Simulation summary

Within RPBE//rev-vdW-DF2, the reaction Rh(MeCp)* + O* → Rh* + cyclo[C(CH3)(O)CHCHCHCH]* on Rh(111) (remark: the saddle is only one stage's, and another may be higher; a much lower path may exist; DFT didn't follow the whole path) is found to have an activation energy relative to the separately adsorbed reactants of 2.66 eV. the reaction CH2CHCCH* + O* → CHCHCCH* + OH* on Mo(110) was studied in optB88-vdW//rev-vdW-DF2 (remark: the same calculation in rev-vdW-DF2 missed its lab check), where its activation energy relative to the separately adsorbed reactants equals 1.47 eV. Within rev-vdW-DF2, the reaction of adsorbed SiF with adsorbed H to form adsorbed HF and adsorbed Si on iridium (111) (remark: this method missed its lab check) is found to have an activation energy relative to the separately adsorbed reactants of 2.29 eV. the surface step CH3C(O)CH2O* + O* → CH2C(O)CH2O* + OH* on the (111) face of copper was studied in optB88-vdW//rev-vdW-DF2 (remark: the same calculation in rev-vdW-DF2 missed its lab check), where its activation energy relative to the separately adsorbed reactants equals 0.35 eV.